Simulation summary

[DFT-HSE06] TaNbW6 (space group Cmmm), neutral W-on-Ta antisite, 32-atom cell, from the pure elements (remark: doubtful: it includes the strain energy of another functional's geometry): energy of formation = 0.25 eV
[SCAN] Mg2Ba2Sb2O (space group P6_3/mmc), neutral O vacancy defect (VO), relative to the pure elements, supercell of 42 atoms (remark: doubtful: it includes the strain energy of another functional's geometry): energy of formation = 5.93 eV
[DFT-PBEsol] BaMgAgGa (space group R3m), neutral Ag vacancy, 32-atom cell, from the pure elements: energy of formation = 0.66 eV
[SevenNet-l3i5 (machine-learned potential)] Ga2O3 (space group P6_3/mmc), neutral F interstitial (F_i), supercell of 40 atoms, under oxygen-rich conditions: energy of formation = 1.12 eV
[PET-OMAD-S (machine-learned potential)] Zn6NbZr (space group P4/mmm), neutral Zn vacancy defect (VZn) (next to 4 Nb and 8 Zn), relative to the pure elements, supercell of 32 atoms: energy of formation = 2.22 eV
[DFT-PBEsol] SnCd3Pb4Se8 (space group Pm), neutral Pb vacancy defect (VPb) (site 3 of 4), relative to the pure elements, supercell of 32 atoms: energy of formation = 1.70 eV
[r²SCAN+SOC] Ir4BaGe6 (space group I-42m), neutral Ge vacancy defect (VGe) (site 1 of 2), relative to the pure elements, supercell of 33 atoms (remark: doubtful: it includes the strain energy of another functional's geometry): energy of formation = 0.86 eV
[DFT-HSE06] AgAu4La2Ge3 (space group P-4m2), neutral antisite Ge on the Au sublattice (GeAu) (site 2 of 3), relative to the pure elements, supercell of 30 atoms (remark: doubtful: it includes the strain energy of another functional's geometry): energy of formation = 0.84 eV
[r²SCAN+rVV10] Rh2MnTi3 (space group P4/mmm), neutral Mn vacancy defect (VMn), relative to the pure elements, supercell of 24 atoms: energy of formation = 1.76 eV
[r²SCAN+SOC] Zn3LaSi (space group I4mm), neutral antisite Zn on the Si sublattice (ZnSi), relative to the pure elements, supercell of 25 atoms (remark: doubtful: it includes the strain energy of another functional's geometry): energy of formation = 0.62 eV
[r²SCAN+D3(BJ)-ATM] Sc4Mg5Ca (space group P4/mmm), neutral Mg vacancy defect (VMg) (site 2 of 3), relative to the pure elements, supercell of 40 atoms: energy of formation = 1.64 eV
[r²SCAN+SOC] Al2InN2As (space group Cm), neutral antisite N on the As sublattice (NAs) (next to 3 Al and 1 In), relative to the pure elements, supercell of 36 atoms (remark: doubtful: it includes the strain energy of another functional's geometry): energy of formation = -2.09 eV
[DFT-HSE06] Cu2UAs2 (space group P-3m1), neutral Cu vacancy defect (VCu), relative to the pure elements, supercell of 30 atoms (remark: doubtful: it includes the strain energy of another functional's geometry): energy of formation = 0.83 eV
[DFT-PBEsol] VCsSe3 (space group C222_1), neutral Cs vacancy defect (Va_Cs), relative to the pure elements, supercell of 40 atoms: energy of formation = 3.12 eV
[PBEsol+D3(BJ)] CdZn7S7Se (space group Pm), neutral S vacancy (site 4 of 7), 32-atom cell, from the pure elements (remark: doubtful: it includes the strain energy of another functional's geometry): energy of formation = 4.49 eV
[DFT-r2SCAN] Zn3Cd3Mg2O8 (space group Pm), neutral Mg self-interstitial (Mg_i), relative to the pure elements, supercell of 32 atoms: energy of formation = -0.31 eV